Simulation summary

## Ge3C2 [Imm2], neutral C vacancy (site 2 of 2), 30-atom cell
hybrid DFT (HSE06) results
near-Fermi-level density of states (DOS, window half-width ≈ 0.4 eV): 0.107 states/eV per atom

## (101̄0) CmCl₃ surface [P6₃/m], t_film = 6.4 Å
DFT-PBEsol results
E_vac − E_CBM: 4.90 eV

## (112̄0) SrAgBi surface [P6₃mc], t_film = 4.9 Å
DFT-PBEsol results
calculated energy band gap: 0.29 eV

## (110) TiAuAl surface [F4̄3m], t_film = 8.5 Å
hybrid DFT (HSE06) results
remark: doubtful: it includes the strain energy of another functional's geometry
E_surf: 1.97 J/m²

## Hf6PtP2 [P-62m]
DFT-PBEsol results
lowest optical phonon frequency at Γ (imaginary shown as negative): 80.58 1/cm

## TeSe₂, Bi dopant on a Te site in a sheet, 1/12 substitution
hybrid DFT (HSE06) results
remark: doubtful: the cells may differ in a second way, such as a distortion that only some of them made, so their differences needn't come from the stated change
ionization potential (IP): 5.74 eV

## Pt₄Ni₅PdCu₂ [I4mm]
MACE-MPA-0 (machine-learned potential) results
ΔHf: -0.05 eV atom⁻¹

## tetragonal PbTiO₃ [P4mm], Cu dopant on a Ti site, 1/8 substitution
PBEsol+U results
remark: doubtful: the moment doesn't fit the electron count, so bands are partly filled on this k-mesh
net μ_spin per cell: 2.852 μ_B
largest single-site spin moment (m_max): 0.888 μ_B

## CsTe4 [P21/c], I substituting for Te (site 3 of 4), 1 in 32
DFT (r2SCAN) results
a: 8.022 angstrom
unit cell dimension b: 7.526 angstrom
c: 14.25 angstrom
mean dopant–neighbour distance over the 5 closest atoms: 3.451 angstrom
relative change in mean atomic volume: 0.836 %

## (100) Cd₂SnSiAs₄ surface [I4̄], t_film = 12.0 Å
hybrid DFT (HSE06) results
calculated energy band gap: 1.27 eV

## (100) Cu₂InGaSe₂Te₂ surface [C2], t_film = 11.8 Å
PBEsol+D3 results
remark: doubtful: it includes the strain energy of another functional's geometry
E_surf: 0.82 J/m²

## L21 TiCo₂Al, Re dopant on a Ti site, 1/8 substitution
DFT-PBEsol results
near-Fermi-level density of states (DOS, window half-width ≈ 0.4 eV): 0.543 states/eV per atom
spin polarisation near the Fermi level: 43.70 %
net μ_spin per cell: 10.97 μ_B
largest single-site spin moment (m_max): 0.856 μ_B

## Ga₄PBi₃ [P4̄3m]
rSCAN results
near-Fermi-level density of states (DOS, window half-width ≈ 0.4 eV): 0.087 states/eV per atom

## CaMgGe [Pnma], (001) surface, 8.3 Å film
hybrid DFT (HSE06) results
E_surf: 0.86 J/m²

## (001) MgBi₂ surface [C2/m], t_film = 8.6 Å
DFT-PBEsol results
workfunction: 4.17 eV

## Co₃Cu₂ [Cm], neutral Co vacancy (site 6 of 6), copper-rich, 30 atoms/cell
DFT (r2SCAN) results
E_form: 1.49 eV

## (100) perovskite CdSnO₃ surface, t_film = 5.6 Å
HSEsol results
ionization potential (IP): 7.04 eV

## cubic BaSi₂, S dopant on a Si site, 1/32 substitution
hybrid DFT (HSE06) results
remark: doubtful: it includes the strain energy of another functional's geometry
ΔE_sub: -0.57 eV

## PdNi₆ [I4/mmm], Co dopant on a Ni site (site 2 of 3), 1/30 substitution
DFT-PBEsol results
near-Fermi-level density of states (DOS, window half-width ≈ 0.4 eV): 1.468 states/eV per atom
spin polarisation near the Fermi level: -63.55 %
net μ_spin per cell: 21.35 μ_B
largest single-site spin moment (m_max): 1.845 μ_B

## (112̄0) KMnVF₆ surface [P312], t_film = 8.2 Å
r²SCAN+rVV10 results
calculated energy band gap: 0.99 eV

## In₂SeS [P2/m]
PET-OMAD-S (machine-learned potential) results
remark: without LO-TO splitting
ω_max(Γ): 296 1/cm

## (010) NbCo₆Al₅ surface [Cmmm], t_film = 6.1 Å
hybrid DFT (HSE06) results
remark: doubtful
workfunction: 4.74 eV

## Ti3PtO [I4/mcm], neutral O vacancy, 40-atom cell
hybrid DFT (HSE06) results
near-Fermi-level density of states (DOS, window half-width ≈ 0.4 eV): 0.664 states/eV per atom

## NiCu3 [P4/mmm], (110) surface, 8.8 Å film
r²SCAN+rVV10 results
calculated energy band gap: 0.00 eV
experiment: bulk Cu0.75Ni0.25 (alloy, Fm-3m): band gap = 0 eV (metallic, no gap)